## trigonal tribarium diphosphide in P3̄m1
PET-OMAD-S (machine-learned potential) results
ΔE_f: -1.0 eV/atom
measured: Ba3P2 (phase not stated): formation enthalpy = -118 kcal/mol (298 K)

## rhombohedral Hg₂Zn₂S₃Se in R3m
PET-OMAD-S (machine-learned potential) results
ΔE_f: -0.4 eV/atom

## rhombohedral La₂RuTe in R3̄m
LDA results
remark: doubtful: it includes the strain energy of another functional's geometry
ΔE_f: -0.7 eV/atom

## orthorhombic AgGeNO in Pmmn
PBEsol results
ΔE_f: -0.3 eV/atom

## orthorhombic ZrNb₂CN₂ in Imm2
r²SCAN results
ΔE_f: -1.2 eV/atom

## hexagonal BaAuP in P6₃/mmc
r²SCAN results
ΔE_f: -1.0 eV/atom

## trigonal TaV₃Si₂C₂ in P3m1
r2SCAN+SOC results
ΔE_f: -0.6 eV/atom

## rhombohedral Y₄CuZn₂Al in R3̄m
PBEsol results
ΔE_f: -0.3 eV/atom